DFT results

CuAl₂ [I4/mcm, #140], substrate-free layer, 1.1 nm thick, parallel to the (100) plane, 11-atomic-layer slab with two Al-terminated surfaces, each cleaved 1.09 Å above the underlying Al layer, top side carrying an ordered H adlayer of 3.5 × 10¹⁴ atoms/cm² / DFT-r2SCAN (remark: partly reconstructed from the ideal cut) / relaxed interlayer spacing (layers 1 and 2 from the top) 0.939 Å / relaxed interlayer spacing (layers 2 and 3 from the top) 0.845 Å / relaxed interlayer spacing (layers 3 and 4 from the top) 1.050 Å
HfSi₂ [Cmcm, #63], substrate-free layer, 1.89 nm thick, parallel to the (110) plane, atomic layers: 32, termination: Si on both faces, as-cut spacing to next Si layer: 0.38 Å / DFT-r2SCAN / relaxed interlayer spacing (layers 1 and 2 from the top) 0.297 Å / relaxed interlayer spacing (layers 2 and 3 from the top) 0.950 Å / relaxed interlayer spacing (layers 3 and 4 from the top) 0.383 Å
Re [P6₃/mmc, #194], substrate-free layer, 2.95 nm thick, parallel to the (101̄1) plane, atomic layers: 28, termination: Re (both surfaces), as-cut outer layer spacing: 0.35 Å / DFT-r2SCAN / relaxed interlayer spacing (layers 1 and 2 from the top) 0.319 Å / relaxed interlayer spacing (layers 2 and 3 from the top) 1.724 Å / relaxed interlayer spacing (layers 3 and 4 from the top) 0.281 Å
TiSi₂ [Fddd, #70], substrate-free layer, 1.24 nm thick, parallel to the (111) plane, a<b<c axis convention, 20 atomic layers, both sides ending in Si with the cut 0.28 Å above the next Si layer, ordered layer of adsorbed Cl (4.4 atoms/nm²) on the top surface / DFT-r2SCAN / relaxed interlayer spacing (layers 1 and 2 from the top) 0.411 Å / relaxed interlayer spacing (layers 2 and 3 from the top) 0.682 Å / relaxed interlayer spacing (layers 3 and 4 from the top) 0.375 Å
ScAl [Pm3̄m, #221], substrate-free layer, 0.48 nm thick, parallel to the (110) plane, thickness of 2 atomic planes / DFT-r2SCAN / relaxed interlayer spacing (layers 1 and 2 from the top) 2.417 Å
Al₃Hf [I4/mmm, #139], substrate-free layer, 1.11 nm thick, parallel to the (001) plane, D0₂₂ structure, 5 atomic layers, Al-terminated on both faces / DFT-r2SCAN / relaxed interlayer spacing (layers 1 and 2 from the top) 2.129 Å / relaxed interlayer spacing (layers 2 and 3 from the top) 2.171 Å / relaxed interlayer spacing (layers 3 and 4 from the top) 2.171 Å